First-principles data

At the TASK on r2SCAN geometries level, Zn2SnO4 (P4122) with 12.5% of the Sn sites occupied by Sb (1.5×10²¹ cm⁻³) (periodic array of neutral dopants, at the undoped r2SCAN lattice, no spin-orbit coupling) (remark: the same calculation in HSE06 missed its lab check; the Fermi level is uncertain) shows a Fermi level above the valence band edge of 3.979 eV and a rise of the absorption edge of 1.085 eV.